InB2N2Sb (space group Cm)
functional: DFT-PBEsol
mean distance from the In site to its first shell of neighbours: 2.182 Å

6H-SiC, initially P63mc, polymorph 2
functional: DFT (LDA)
remark: doubtful: it includes the strain energy of another functional's geometry
energy relative to the P63mc (form 1) structure: 0.18 meV/atom